Simulation summary

crystal	symmetry	system	method	remark	result
CaCu2Al	No. 194	-	HISS	doubtful	electronic density of states near the Fermi level (within about 0.4 eV) 0.370 states/eV per atom
TlCuSe	No. 129	neutral V_Tl, 24 atoms per supercell, pure elements as reference	vdW-DF3-opt1	doubtful: it includes the strain energy of another functional's geometry	E_f 0.43 eV